Simulation summary

With r2SCAN, we obtain for Ba2SrAl2Ge2 (Immm) a n(Ba 5p) per atom summed over filled states of 6.0, a Ba 5p-band center vs. E_F (occupied states) of -14.24 eV, a n(Al 3p) per atom summed over filled states of 2.5, an Al 3p-band center vs. E_F (occupied states) of -2.66 eV, a n(Ge 4s) per atom summed over filled states of 1.5 and a Ge 4s-band center vs. E_F (occupied states) of -8.31 eV. With r2SCAN+rVV10, we obtain for Ga7Se10 (R32) an in-plane (ab) electron effective mass of 0.80 m0 and an electron m* (∥ c) of 0.63 m0. Calculations on Mg17PtAl11 (Cm, no. 8) with r2SCAN yield an E_form of -0.1 eV per atom. With r2SCAN+rVV10, we obtain for K3Tl2GaBr6 (C2/m, no. 12) a density-of-states mass of conduction electrons of 0.48 m0, an effective density of states in the conduction band at 300 K of 8.3e+18 cm^-3, an energy distance from the lowest conduction band to the next of 0.39 eV, a hole effective mass m_p* of 6.1 m0, a density of states effective mass of holes of 9.3 m0 and a N_v at 300 K of 7.1e+20 cm^-3. Calculations on Y2CoSn4 (Amm2, no. 38) with r2SCAN yield a net spin moment of 0.0 μB/atom. Calculations on BiIn2Te4 (P4/nnc) with r2SCAN+rVV10 shifted to the HSE06 gap yield a refractive index perpendicular to the c axis at 589 nm of 4.29 and a n (E ∥ c, λ = 589 nm) of 3.88. Calculations on RbK2UCl6 (R3, no. 146) with r2SCAN+U yield a principal EFG component V_zz at the Rb site of 1.37 ×10²¹ V/m², a Rb quadrupolar asymmetry parameter η_Q of 0.00, a magnitude of the Rb quadrupole coupling constant of 4.42 MHz and a highest NQR transition frequency for Rb of 2.21 MHz. With r2SCAN+rVV10, we obtain for CsZr2Br9 (P2/c) a volume of 33 Å³/atom. With r2SCAN+rVV10, we obtain for C10H15ClCuN2O2S (P-1) a density-of-states mass of conduction electrons of 15 m0, an effective density of states in the conduction band at 300 K of 1.5e+21 cm^-3, a separation between the lowest conduction band and the next one of the same spin of 1.31 eV, a density of states effective mass of holes of 14 m0, a N_v at 300 K of 1.3e+21 cm^-3 and a splitting between the top valence band and the next same-spin band of 0.62 eV. Calculations on Ba2Ga7Ge (P-4m2) with r2SCAN yield an interband imaginary permittivity ε″ at 3 eV of 18 and an interband imaginary permittivity ε″ at 5 eV of 5.7. With r2SCAN, we obtain for V15Au (Pmmm, no. 47) a DOS at E_F of 1.08 per eV per atom. Calculations on Sc2Mn12GaGe11 (P-6m2, no. 187) with r2SCAN yield a principal EFG component V_zz at the Sc site of -0.78 ×10²¹ V/m², a Sc quadrupolar asymmetry parameter η_Q of 0.00, a magnitude of the Sc quadrupole coupling constant of 4.17 MHz, a highest NQR transition frequency for Sc of 0.893 MHz, a principal EFG component V_zz at the Ga site of -15.7 ×10²¹ V/m² and a Ga quadrupolar asymmetry parameter η_Q of 0.00.